Calculated properties

Q: What does revPBE give for rock-salt silicon carbide?
A: The electronic density of states near the Fermi level (within about 0.2 eV) is 0.140 states/eV per atom.

Q: What does PBE give for Pt2Al9 [P21/c] (+2.25% biaxial strain in the (001) plane)?
A: The computed bandgap energy is 0.00 eV.